When orthorhombic InAl2P2As in Imm2, orthorhombic is calculated with HSE06 hybrid DFT, the ρ_calc is 3.694 g/cc, the mean nearest-neighbour (NN) spacing is 2.427 Å, the lattice parameter a is 4.005 Å, the b-axis length is 4.021 Å, the lattice parameter c is 17.06 Å and the mean distance between the arsenic site and the 4 closest atoms is 2.520 Å.